First-principles data

baddeleyite (zirconia), Te_O, charge -1, spin 1/2, on the O site with 3 Zr at a mean 2.09 Å, about C1 symmetry, nucleus: Zr with 7 O at 2.04 to 2.39 Å and 1 Te at 3.41 Å, 4.12 Å from the atom with the most spin / DFT-HSE06 (remark: not checked against measurements) / e²qQ/h (⁹¹Zr) 32.0 MHz / EFG asymmetry parameter η 0.77